Simulation summary

Within DFT (PBEsol), a pair made of an Al vacancy and O in an interstitial position in Pd2Al3 [P-3m1, no. 164] (vacant Al site, Wyckoff position 2d) (remark: not checked against measurements; a lower pair with a displaced host atom isn't counted; only metastable, as the same atoms are lower as a pair) is found to have a relative formation energy of O (most stable site = 0) under extreme Pd-rich conditions, at which a native defect forms at no energy cost of 2.12 eV, a relative formation energy of O (most stable site = 0) under extreme Al-rich conditions, at which a native defect forms at no energy cost of 3.22 eV and a relative formation energy of O (most stable site = 0) at chemical potentials midway between the two limits of 2.46 eV.
an extra Ni atom in H-free amorphous silicon oxycarbide with 9% C (defect charge +2, energetically preferred site of each cell, arithmetic mean over cells) was studied in r2SCAN meta-GGA (remark: this method missed its lab check; the glass is a bond-switching model), where its shortest interatomic distance from Ni equals 1.92 Å.
Within RPBE//rev-vdW-DF2, the reaction Ti(CH3)Cp2* → Ti(CH3)(Cp)* + (Cp)* on Si-terminated C49-TiSi2(021) (axes a < c < b) (remark: DFT didn't follow the whole path) is found to have an activation energy from the adsorbed reactant of 1.57 eV.
Zr at the Al position in RuAl [Pm-3m, no. 221] (rich limits from the elemental reference phases or the onset of spontaneous vacancy formation, neglecting secondary compound phases) was studied in PBEsol on r²SCAN geometries (remark: not checked against measurements), where its dissolution energy of Zr from bulk Zr (Ru-rich) equals -1.28 eV and its dissolution energy of Zr from bulk Zr (Al-rich) equals -0.02 eV.